PBE+U gives Co₂AlF₉ [C2] an average volume per atom of 13 Å3/atom.
DFT-PBE predicts that ordered InP₀.₆As₀.₄ [R3m] has an average volume per atom of 28 Å3/atom.
r2SCAN+rVV10 predicts that Ti₃Mo₃Co₇ [R3m] (-1.5% biaxial strain parallel to (112̄0)) has an average volume per atom of 12 Å3/atom.
r2SCAN+rVV10 predicts that In₃GaSe₃S [P3m1] (4 GPa) has an average volume per atom of 25 Å3/atom.
DFT (r2SCAN) predicts that RhPt [R3̄m] (-0.8% biaxial strain parallel to (0001)) has an average volume per atom of 14 Å3/atom.
DFT-PBEsol gives CdHg₂Zn₃Se₆ [Cm] an average volume per atom of 25 Å3/atom.
DFT-PBEsol gives Ni₅Au₇AgIn₃ [Amm2] an average volume per atom of 16 Å3/atom.
PET-OMat-S+D3(BJ) (machine-learned potential) gives Ba2SnTiO6 [Fm-3m] (-1% biaxial strain in the (001) plane) an average volume per atom of 13 Å3/atom.